crystal, system, method, remark, result
amorphous Ga-Zn oxide (Ga:Zn = 1:2), "O atom (bonded to 1 Ga and 2 Zn at 1.77 to 1.96 Å), defect-free, quenched sample 5", DFT (r2SCAN), "such values missed their lab check; a learned potential made the glass; the sign means little, as η is near 1", ¹⁷O QCC (C_Q) -4.89 MHz; electric-field-gradient (EFG) asymmetry η 0.91
AlClF2 adsorbate on the Al/Ru-terminated RuAl(110) facet, -, detailed balance with unit sticking on rev-vdW-DF2, "this method missed its lab check on binding energies; some starts fell apart, so it may be short-lived", common logarithm of the desorption rate coefficient k_des in s⁻¹ at 200 °C -3.9; common logarithm of the desorption rate coefficient k_des in s⁻¹ at 300 °C -0.3; common logarithm of the desorption rate coefficient k_des in s⁻¹ at 400 °C 2.1
La2Si2O7 with an amorphous structure, "reaction Si-O + NH3 → Si-NH2 + H-O of one molecule with one Si-O bond, mean over 2 typical bonds", rev-vdW-DF2 on r2SCAN+rVV10 geometries, "barely checked against measurements; a learned potential made the glass; probably about 0.2 eV too low, to judge by coupled cluster on molecules; the search is unsure in glasses with a metal; at some sites the attacked bond doesn't fully break; a higher saddle may lie on the way; includes the molecule's move from another atom, where it may react more easily", barrier to reaction from the molecule's energetically most favourable state beside the bond 1.71 eV
amorphous indium gallium zinc oxide with an atomic ratio of In:Ga:Zn = 5:1:3, "O atom (bonded to 3 In and 1 Zn; 3.13 Å from the defect) at an O vacancy with one H 2.5 Å away (charge -1; as H on metal; the missing O was bonded to 2 In, 1 Ga and 1 Zn; the metals nearest to the vacant site are In at 1.8 Å, In at 1.9 Å, In at 2.7 Å, In at 3.3 Å and Ga at 3.6 Å)", HSE06 on r2SCAN geometries, "such values missed their lab check; a learned potential made the glass; it may ionize in a larger cell; metals trap two of the electrons, and in HSE06 such forms are almost never as stable as charge +1", ¹⁷O QCC (C_Q) 2.29 MHz